DFT results

We ran r2SCAN on the (11-20) surface of ordered Ga0.25In0.75As (space group R3m) (film thickness 10.8 Å) and found that its ionization energy is 5.12 eV.